Simulation summary

Crystal & Method & Remark & Result \\
\hline
film of MgO(100) on SiC(110) (F$\bar{4}$3m) & r2SCAN+rVV10 & - & work of separation 1.85 J/m²; shortest distance across 1.74 Å; interface dipole -2.40 eV \\
film of Bi$_{12}$GeO$_{20}$(110) on Bi$_4$Ge$_3$O$_{12}$(110) & r2SCAN+rVV10 & - & work of separation 1.14 J/m²; shortest distance across 1.76 Å; interface dipole -0.708 eV \\
film of Ti$_2$Se(010) on Ti$_3$Al(0001) & r2SCAN+rVV10 & - & work of separation 3.22 J/m²; shortest distance across 2.38 Å; contact potential -0.577 eV \\
film of Ca(100) on LaMg$_2$(100) & r2SCAN+rVV10 & - & work of separation 1.22 J/m²; shortest distance across 3.10 Å; contact potential -0.473 eV \\
R-3c NdAlO3(10-14) on R-3c LaAlO3(10-14), fit 2 & r2SCAN+rVV10 & - & work of separation 3.66 J/m²; shortest distance across 1.89 Å; interface dipole 0.116 eV \\
film of Sr$_3$Ti$_2$O$_7$(001) on ZnGa$_2$O$_4$(100) & r2SCAN+rVV10 & - & work of separation 1.68 J/m²; shortest distance across 1.92 Å; interface dipole -4.09 eV \\
film of Zn$_2$SnO$_4$(100) [spinel (110)] on As$_2$Se$_3$(010), lattice match 2 & r2SCAN+rVV10 & - & work of separation 0.650 J/m²; shortest distance across 1.91 Å; interface dipole -0.126 eV \\
2L-ScPS$_4$ & r2SCAN+rVV10 & this method failed a lab check: work of separation & work of separation 0.231 J/m² \\
Pm-3m SrMg(100) on Fm-3m LiF(100) & r2SCAN+rVV10 & this method failed a lab check: work of separation & work of separation 0.278 J/m² \\
Amm2 BaTiO3(010) on F-43m InP(110) & r2SCAN+rVV10 & - & work of separation 1.14 J/m²; shortest distance across 2.21 Å; interface dipole -1.87 eV \\
Pm-3m BaZrO3(110) on P42/mmc PtS(101) & r2SCAN+rVV10 & - & work of separation 0.886 J/m²; shortest distance across 1.64 Å; interface dipole -1.83 eV \\
film of Cu(111) on MgAu(110), lattice match 2 & r2SCAN+rVV10 & - & work of separation 2.49 J/m²; shortest distance across 2.50 Å; contact potential 0.740 eV \\